free pair of neutral aluminum and indium atoms, lowest state found, referenced to the free atoms
functional: scalar-relativistic PBE0
remark: not checked against measurements
pair potential V(r) at r = 1.1 Å: 68.50 eV
pair potential V(r) at r = 1.2 Å: 45.07 eV
pair potential V(r) at r = 1.3 Å: 30.30 eV
pair potential V(r) at r = 1.4 Å: 20.62 eV
pair potential V(r) at r = 1.5 Å: 14.04 eV
pair potential V(r) at r = 1.6 Å: 9.432 eV

free pair of neutral nickel and tin atoms, lowest state found, referenced to the free atoms
functional: scalar-relativistic r2SCAN
remark: not checked against measurements
pair potential V(r) at r = 0.7 Å: 643.5 eV
pair potential V(r) at r = 0.8 Å: 393.5 eV
pair potential V(r) at r = 0.9 Å: 247.6 eV
pair potential V(r) at r = 1 Å: 156.4 eV
pair potential V(r) at r = 1.1 Å: 97.45 eV
pair potential V(r) at r = 1.2 Å: 60.48 eV

free pair of neutral fluorine and manganese atoms, lowest state found, referenced to the free atoms
functional: scalar-relativistic ωB97M-V
remark: not checked against measurements
pair potential V(r) at r = 0.4 Å: 933.6 eV
pair potential V(r) at r = 0.45 Å: 653.8 eV
pair potential V(r) at r = 0.5 Å: 461.1 eV
pair potential V(r) at r = 0.6 Å: 240.2 eV
pair potential V(r) at r = 0.7 Å: 134.0 eV
pair potential V(r) at r = 0.8 Å: 79.52 eV

an isolated pair of neutral B and Fe atoms, lowest electronic state found, relative to the separate atoms
functional: scalar-relativistic r2SCAN
remark: not checked against measurements
pair potential V(r) at r = 0.8 Å: 48.16 eV
pair potential V(r) at r = 0.9 Å: 26.34 eV
pair potential V(r) at r = 1 Å: 13.97 eV
pair potential V(r) at r = 1.1 Å: 6.850 eV
pair potential V(r) at r = 1.2 Å: 2.645 eV
pair potential V(r) at r = 1.3 Å: 0.169 eV

free pair of neutral manganese and ruthenium atoms, lowest state found, referenced to the free atoms
functional: scalar-relativistic MP2
remark: not checked against measurements; far from CCSD(T), as second order isn't enough
pair potential V(r) at r = 1.2 Å: 30.02 eV
pair potential V(r) at r = 1.3 Å: 14.15 eV

free pair of neutral carbon and potassium atoms, lowest state found, referenced to the free atoms
functional: scalar-relativistic CCSD(T)
remark: not checked against measurements
pair potential V(r) at r = 0.1 Å: 8560.4 eV
pair potential V(r) at r = 0.125 Å: 6026.1 eV
pair potential V(r) at r = 0.15 Å: 4466.6 eV
pair potential V(r) at r = 0.2 Å: 2684.8 eV
pair potential V(r) at r = 0.25 Å: 1715.6 eV
pair potential V(r) at r = 0.3 Å: 1142.5 eV

free pair of neutral neon and osmium atoms, lowest state found, referenced to the free atoms
functional: scalar-relativistic ωB97M-V
remark: not checked against measurements; lacks spin-orbit coupling, which matters here
pair potential V(r) at r = 2.6 Å: 0.244 eV
pair potential V(r) at r = 2.8 Å: 0.124 eV
pair potential V(r) at r = 3 Å: 0.057 eV

free pair of neutral ruthenium and tin atoms, lowest state found, referenced to the free atoms
functional: scalar-relativistic MP2
remark: not checked against measurements; far from CCSD(T), as second order isn't enough
pair potential V(r) at r = 1.6 Å: 14.78 eV
pair potential V(r) at r = 1.8 Å: 3.223 eV